First-principles data

compound & symmetry & method & result \\
\hline
CaZn3 & R-3m & r2SCAN meta-GGA & NN Zn–Zn separation 2.61 Å; minimum Ca–Zn interatomic distance 3.14 Å \\
InRu4Ti3 & R-3m & r2SCAN meta-GGA & lightness (L*) 81; a* value 0.00; CIELAB b* 0.00; C* value in CIELAB color space 0.00 \\
Na2KSbBr6 & R3 & r2SCAN+rVV10 & n(K 3p) per atom summed over filled states 6.0; centroid of the occupied K 3p PDOS (E_VBM = 0) -12.32 eV; n(Sb 5s) per atom summed over filled states 2.0; centroid of the occupied Sb 5s PDOS (E_VBM = 0) -7.31 eV; n(Sb 5p) per atom summed over filled states 2.1; n(Br 4p) per atom summed over filled states 5.5 \\
K4NaNi3F12 & Im-3m & r2SCAN+U & D(EF) 0.22 per eV per atom \\
Au3MnSr2Sb4 & P-4m2 & r2SCAN+rVV10 & N(EF) with SOC 0.15 per eV per atom \\
SrY2Si3O10 & P-1 & r2SCAN meta-GGA & hydrostatic bulk modulus 95.6 GPa \\
InScPbBr6 & P312 & r2SCAN+rVV10 shifted to the HSE06 gap & n∞ 2.08; ion-clamped dielectric constant 4.34; real part of the complex refractive index at 589 nm 2.19; zero-frequency electronic birefringence Δn(0) 0.057; double refraction for 589 nm light 0.068; Abbe number 12 \\
Zn3NiCa3 & C2/m & r2SCAN meta-GGA & main component Vzz of the EFG tensor at Ni -1.28 ×10²¹ V/m²; η of the EFG at Ni 0.09; magnitude of CQ(Ni) 5.01 MHz; position of the highest-frequency peak in the nickel NQR spectrum 2.51 MHz \\
GaTi3C & Cmmm & r2SCAN meta-GGA & normalized volume derivative of the magnetic moment, (V/M)(dM/dV) 1.34; hydrostatic bulk modulus 148 GPa \\
Zn2Y4S & C2/m & r2SCAN meta-GGA & normalized volume derivative of the magnetic moment, (V/M)(dM/dV) 0.55; hydrostatic bulk modulus 64.4 GPa \\
IrNi15Co4 & P4/mmm & r2SCAN meta-GGA & mean Bader atomic volume of cobalt 10.4 Å³; mean Bader atomic volume of nickel 10.6 Å³; mean Bader atomic volume of iridium 16.0 Å³ \\
C18H14N4O2 & P-1 & r2SCAN+rVV10 & B/G 1.82; compressional wave velocity 3.90 km/s; S-wave velocity VS 2.20 km/s; average elastic wave velocity vm 2.44 km/s; Debye temperature 348 K; amorphous limit of the lattice thermal conductivity 1.1 W/(m K) \\